Simulation summary

AuCu3-type Pb₃U (space group Pm3̄m) / PBEsol (remark: not the ground state) / electronic DOS in a window of about ±0.2 eV centered on the Fermi energy: 2.610 states/eV per atom / mean carrier speed at the Fermi energy: 1.502 10⁵ m/s / spin polarisation near the Fermi level: 68.93 % / shear modulus (VRH average): 12.21 GPa / VRH Young's modulus: 34.45 GPa / C11: 67.28 GPa
orthorhombic Ge₆MoTi₂ (space group C222), +1% (001) biaxial strain / LDA (VWN) / electronic DOS in a window of about ±0.2 eV centered on the Fermi energy: 0.344 states/eV per atom
trigonal CTi₂ (space group P3̄m1) / MN15-L / electronic DOS in a window of about ±0.2 eV centered on the Fermi energy: 0.684 states/eV per atom / mean carrier speed at the Fermi energy: 2.694 10⁵ m/s
orthorhombic Ge₂Pd₅Sr (space group Immm) / rSCAN / electronic DOS in a window of about ±0.2 eV centered on the Fermi energy: 0.406 states/eV per atom
rhombohedral C₂Y₃ (space group R3̄m) / mBEEF / electronic DOS in a window of about ±0.2 eV centered on the Fermi energy: 0.257 states/eV per atom
tetragonal B₂Co₂LaO₃Y₂ (space group I4/mmm) / rMS-RPBEl / electronic DOS in a window of about ±0.2 eV centered on the Fermi energy: 0.291 states/eV per atom
orthorhombic MoRu₃ (space group Pmm2), ε = +2% along [010], all other strain components zero / LDA / electronic DOS in a window of about ±0.2 eV centered on the Fermi energy: 0.948 states/eV per atom / mean carrier speed at the Fermi energy: 4.478 10⁵ m/s
tetragonal Cu₃Ga₅Ru (space group I4̄m2), at 20 GPa / rMS-RPBEl (remark: doubtful) / electronic DOS in a window of about ±0.2 eV centered on the Fermi energy: 0.381 states/eV per atom
trigonal MoS₄Se₂Ta₂ (space group P3m1) / vdW-DF3-opt2 / electronic DOS in a window of about ±0.2 eV centered on the Fermi energy: 0.609 states/eV per atom
orthorhombic BMg₂Pt₄ (space group Cmmm), at 3 GPa / HSE06 / electronic DOS in a window of about ±0.2 eV centered on the Fermi energy: 0.223 states/eV per atom
monoclinic IrNiPd₃ (space group Cm) / mBEEF / electronic DOS in a window of about ±0.2 eV centered on the Fermi energy: 1.232 states/eV per atom / spin polarisation near the Fermi level: -0.16 % / largest on-site spin moment: 0.952 Bohr magnetons
cubic Co₂La (space group Fd3̄m), spin-unpolarized / OFR2 / electronic DOS in a window of about ±0.2 eV centered on the Fermi energy: 1.252 states/eV per atom